Formula & System & Functional & Remark & Core-level Se 3d binding-energy shift (relative to the mean line inside the monolayer WSe2 without the defect) [eV] \\
\hline
a-HfO₂ on monolayer WSe₂ & Se atom (bonded to 3 W at 2.49 to 2.52 Å; 3.0 Å from the defect's centre; 1.7 Å into the monolayer WSe2 from the interface) at an O dangling bond (backed by two Hf) with Cl in place of the O (charge 0; 0.9 Å into the amorphous HfO2 from the interface) in a stack & r2SCAN ΔSCF on HSE06+D3(BJ) geometries & atoms' shifts narrowly missed their lab check; one small model of the interface & -0.17 \\